Calculated properties

Formula	Case	Theory	Remark	Result
clean TiN (100) facet	reaction Ru(dmbd)(CO)3 → Ru(CO)3* + dmbd* (Ru(dmbd)(CO)3 = tricarbonyl(2,3-dimethylbutadiene)ruthenium) at a full inhibitor layer of acetic acid (bound by AcOH → C2H3O2* + ½ H2; 5.6 per nm²), 1.78 nm² cell, gas at 10 Pa	transition-state theory on rev-vdW-DF2//r²SCAN+rVV10	not checked against measurements; from a constrained structure, not a true saddle; its electronic state is in doubt; the final products' energy is unknown; with estimated vibrations	log10 of the net rate per site in s⁻¹, ignoring competing reactions (150 °C) -53.2; log10 of the net rate per site in s⁻¹, ignoring competing reactions (250 °C) -43.7; log10 of the net rate per site in s⁻¹, ignoring competing reactions (350 °C) -37.2
gaseous AlMe2Cl	name: chlorodimethylaluminium (DMAC)	ωB97X-D3(BJ)	-	zero-point energy 1.985 eV
amorphous SiO₂ with 4.1 × 10¹⁴ F atoms/cm²	etch step (*O)2SiF2 + HF(g) + HF(g) → (*O)SiF3 + *OH + HF(g) (HF breaking the Si-O back bond, with a second HF as the proton's relay), at the Si that starts bonded to F at 1.56, F at 1.58, O at 1.60 and O at 1.61 Å, whose 1.61 Å bond breaks, 1.45 nm² cell	RPBE//r²SCAN+rVV10	not checked against measurements; one patch of a glass that a learned potential made; one site of one small amorphous model; the surface is metastable, as it has a lower form	reaction energy (from the separated reactants to the separated products) -0.10 eV; reaction energy (from the separated reactants to the adsorbed products, before desorption) -0.30 eV; desorption energy of the gaseous product 0.20 eV
amorphous HfO₂ with 6.7×10¹⁴ F atoms/cm²	ligand transfer F* + SiCl2(CH3)2 → Cl* + SiFCl(CH3)2, which hands Cl to a top Hf atom (originally bonded to 5 F and 1 O), 1.19 nm² cell	r²SCAN+rVV10	one patch of a glass that a learned potential made; the surface is metastable, as it has a lower form	Bader charge of the reacting Hf atom at the transition state 2.80 e; Bader charge of the reacting F atom at the transition state -0.82 e; Bader charge of the reacting Si atom at the transition state 2.96 e; Bader charge of the reacting Cl atom at the transition state -0.71 e